First-principles data

amorphous SiO2 with 4.1 OH per nm², carrying the product of O-H* + CoCp2 → O-Co(C5H5)* + CpH, reaction Co(C5H5)* + H2 → CoH(C5H5)* + H* (with that H on an atom that held the fragment), 1.45 nm² cell by r²SCAN+rVV10 (remark: an unconfirmed saddle; one patch of a glass that a learned potential made; the precursor's own reaction is doubtful; the slab has a lower form) → H–O separation at the saddle point for the bond that forms 1.07 Å, Co–H separation at the saddle point for the bond that forms 1.55 Å, H-H distance at the transition state, for a bond that the reaction breaks 1.35 Å, lower bound on the imaginary frequency of the transition state 229 cm⁻¹
Cu(111) (clean surface), reaction Ru(dmpd)2 → C14H21Ru* + H* (by C-H scission; Ru(dmpd)2 = bis(2,4-dimethylpentadienyl)ruthenium), lateral cell area: 1.48 nm² by r²SCAN+rVV10 → QTAIM charge of the reacting Cu atom at the transition state 0.16 e, QTAIM charge of the reacting C atom at the transition state -0.14 e, QTAIM charge of the reacting H atom at the transition state -0.13 e
W(110) (clean surface), reaction C2H5S* → C2H4 + SH* at a full inhibitor layer of diethyl disulfide (bound by Et2S2 → 2 C2H5S*; 2.7 per nm²), lateral cell area: 1.48 nm² by RPBE//r²SCAN+rVV10 (remark: r2SCAN+rVV10 missed its lab check on layers' densities and losses; the product isn't quite the equation's) → heat of reaction at the DFT energy level (ΔE), to adsorbed products 1.65 eV, reaction energy after desorption of the gaseous product 0.23 eV
clean (100) surface of TiN, reaction C5H13O2Si* + H2O → C5H14O3Si + H* at a full inhibitor layer of trimethoxy(propyl)silane (bound by Si(nPr)(OMe)3 → SiC5H13O2* + CH3O*; 1.7 per nm²), lateral cell area: 1.78 nm² by r²SCAN+rVV10 (remark: other bonds change too) → final-state (FS) bond length of the new H–N bond 1.03 Å